First-principles data

We ran r2SCAN meta-GGA on vanadium diffusion by exchange with a vacancy in cubic OsAl in No. 221 (V substituting for Os together with an Os vacancy as the initial state, whose lowest-energy solute-vacancy complex places V on an Al site) and found that its Bader charge of V in the lowest-energy configuration is 1.20 e, its V magnetic moment in the lowest-energy configuration is 0 Bohr magnetons, its defect relaxation volume in the ground state is 0.0 Å3, its d_min(V-Os) in the lowest-energy configuration is 2.48 Å and its d_min(V-Al) in the lowest-energy configuration is 2.67 Å.
We ran ωB97M-V/C-PCM//B3LYP-D4 on aqueous-phase scission of the gallium–nitrogen bond in GaCl2(H2O)-NHGa(OH)2(H2O) (a molecular model for GaN) by the OH⁻ ion (explicit solvation by 3 extra waters, 1 molar etchant, hydrolytic mechanism) (remark: this method missed its lab check; the change with temperature is unreliable; the metal has fewer neighbors than in many solids, so may react far more easily than its film; the metal may hold too few waters; ωB97M-V's barriers on metals are below measured ones; forms with a further bridge, which can be much lower, were left out) and found that its log10 of the per-bond transition state theory rate in s⁻¹ at 80 °C in 1 M etchant is 4.8.